Calculated properties

1. P diffusion along the coincidence interface of Cu(111) with bcc Ta(110), matched at 14:10 surface cells, rotated by 10.2°, Ta strained by 3.1% and -2.7%: DFT (PBEsol) (remark: the same calculation in r2SCAN missed its lab check; an idealized interface) energy barrier for migration along [-101] of the pair formed by P on a Cu site and a Cu vacancy 1.11 eV, energy barrier for migration along [1-21] of the pair formed by P on a Cu site and a Cu vacancy 1.11 eV, P interstitial/interstitialcy migration energy, [-101] direction 1.77 eV, P interstitial/interstitialcy migration energy, [1-21] direction 1.77 eV